Computed values

Calculations on Pb2SnTiO6 in P4mm with LAK yield a direction-averaged hole mass m_h (harmonic mean) of 0.685 m_e and a relative total energy (P4/mmm phase taken as zero) of -27.97 meV atom⁻¹.
With GFN1-xTB (tight binding), we obtain for anatase titanium dioxide in I4_1/amd, tetragonal (under biaxial strain of -3% in the (100) plane, other dimensions fixed) (remark: doubtful) a direction-averaged hole mass m_h (harmonic mean) of 1.176 m_e. Measurements on unstrained TiO2 (anatase, I41/amd) find a hole mass of 0.8 m_e.
With PBE, we obtain for Bi3V3N8 in Pm, monoclinic (+2.4% strain along the [100] axis, no transverse cell relaxation) a direction-averaged hole mass m_h (harmonic mean) of 0.739 m_e, a strain energy per atom of 1.406 meV atom⁻¹ and a longitudinal stress in uniaxial tension (+) or compression (−) of 1.275 GPa.
Calculations on Cs2Ge2Br3I3 in Pmmm, orthorhombic with PBE yield a direction-averaged hole mass m_h (harmonic mean) of 0.071 m_e, a polycrystalline shear modulus in the Voigt-Reuss-Hill approximation of 11.60 GPa and a Hill-averaged Young's modulus of 29.14 GPa.
With r²SCAN+rVV10, we obtain for B2NP in P-6m2, hexagonal (3 GPa) a direction-averaged hole mass m_h (harmonic mean) of 0.110 m_e.
With LDA, we obtain for Li8GeO6 in P6_3cm, hexagonal (+4.5% strain along the [1-100] axis, no transverse cell relaxation) a direction-averaged hole mass m_h (harmonic mean) of 2.186 m_e, a strain energy per atom of 8.196 meV atom⁻¹ and a longitudinal stress in uniaxial tension (+) or compression (−) of 6.329 GPa.
With r2SCAN, we obtain for Cs2SiCl2F4 in I4/mmm, tetragonal (under biaxial strain of +1% in the (110) plane, other dimensions fixed) a direction-averaged hole mass m_h (harmonic mean) of 2.416 m_e, a strain energy per atom of -0.083 meV atom⁻¹ and an avg. in-plane stress (+ = tension) of 0.287 GPa.
With PBEsol, we obtain for RbYCdN2 in P222, orthorhombic ((100)-plane biaxial strain: -2.4%) (remark: doubtful) a direction-averaged hole mass m_h (harmonic mean) of 1.243 m_e.
Calculations on PbMgSeTe in P3m1, trigonal with PW91 yield a direction-averaged hole mass m_h (harmonic mean) of 0.501 m_e.
Calculations on TiSi3O8 in C2/m, monoclinic ((010)-plane biaxial strain: +2.25%) with LDA yield a direction-averaged hole mass m_h (harmonic mean) of 1.764 m_e.
Calculations on CdPbSe2 in P-4m2, tetragonal with PBEsol yield a direction-averaged hole mass m_h (harmonic mean) of 0.642 m_e.
Calculations on NaLaZr2O6 in P4/mmm with LAK (remark: doubtful) yield a direction-averaged hole mass m_h (harmonic mean) of 1.488 m_e.
With LDA, we obtain for In4Te2SeS in P3m1, trigonal (under biaxial strain of -4.5% in the (0001) plane, other dimensions fixed) (remark: doubtful: the gap is so narrow that the bands may be inverted) a direction-averaged hole mass m_h (harmonic mean) of 0.245 m_e.
With PBE, we obtain for NaLiNb2O6 in R3, rhombohedral (-3% uniaxial strain parallel to [0001]) a direction-averaged hole mass m_h (harmonic mean) of 2.931 m_e, a strain energy per atom of 5.837 meV atom⁻¹ and a longitudinal stress in uniaxial tension (+) or compression (−) of -5.050 GPa.
Calculations on Li2TaNbO6 in C2, monoclinic with PBE yield a direction-averaged hole mass m_h (harmonic mean) of 1.596 m_e.
With PBE, we obtain for 8H-SiC in P63mc a direction-averaged hole mass m_h (harmonic mean) of 0.621 m_e. When SiC (α, hexagonal, P63mc) is measured, the hole mass is 1 m_e.